Calculated properties

We ran TM on a Bi dopant on a Sb site (site 1 of 4) in monoclinic Al6NAsSb4 (C2) (1 in 16) and found that its theoretical HOMO-LUMO gap is 0.000 eV.

We ran WC on AgHg2GaSe4 (I-42m) and found that its theoretical HOMO-LUMO gap is 0.100 eV.

When a Zr dopant on an In site in chalcopyrite CuInTe2 (1 in 10) is calculated with HSE06, the theoretical HOMO-LUMO gap is 0.695 eV and the total magnetic moment per cell is 1 μ_B.

When monoclinic Sn2Si2Ge3 (Cm) is calculated with r2SCAN, the theoretical HOMO-LUMO gap is 0.000 eV.

We ran r2SCAN on hexagonal-diamond Ge and found that its theoretical HOMO-LUMO gap is 0.097 eV.

When a Se dopant on an I site in orthorhombic PtBr2I2 (Cmmm) (1 in 10) is calculated with rVV10, the theoretical HOMO-LUMO gap is 0.084 eV.

When an Al dopant on a Hg site (site 5 of 5) in monoclinic CdHg5STe5 (Cm) (1 in 15) is calculated with HSE06, the theoretical HOMO-LUMO gap is 0.000 eV.

We ran PBEsol on a neutral S vacancy in rhombohedral Pb2Sn2SSe3 (R-3m) (32-atom cell) and found that its theoretical HOMO-LUMO gap is 0.000 eV.

We ran HSE06 on orthorhombic CdHg3SeTe3 (Amm2) and found that its theoretical HOMO-LUMO gap is 0.120 eV.

We ran rVV10 on hexagonal GeSb4Te7 and found that its theoretical HOMO-LUMO gap is 0.144 eV.

When triclinic NaFeSO4F (P-1) is calculated with HSE06, the theoretical HOMO-LUMO gap is 4.364 eV and the maximum spin magnetic moment on a single atom is 3.536 μ_B.

We ran optPBE-vdW on a neutral S vacancy in tetragonal Pd3NiS4 (P4_2/m) (32-atom cell) and found that its theoretical HOMO-LUMO gap is 0.000 eV.